compound & symmetry & system & theory & result \\
\hline
hexagonal YRu3AlAs & P-6m2 & - & PET-OMat-S (machine-learned potential) & lowest ω_opt(Γ) (< 0 if imaginary) -63.99 cm-1 \\
orthorhombic Lu2SSe2 & Immm & under uniaxial strain of -2% in the [001] direction & DFT-HSE06 & calculated minimum direct band gap 2.332 eV \\
tetragonal ScAg5As & P4/mmm & - & DFT-HSE06 & elastic stiffness coefficient c33 97.97 GPa; elastic stiffness coefficient c44 21.83 GPa; ν (Hill average) 0.383; longitudinal sound velocity vl (polycrystalline) 3.616 km/s; isotropic aggregate VS 1.576 km/s; Debye temperature (elastic) 196.3 K \\
trigonal ordered Hg0.25Zn0.75S & P3m1 & (0001) biaxial strain, ε = +2% & GLLB-SC & calculated bandgap energy 1.91 eV \\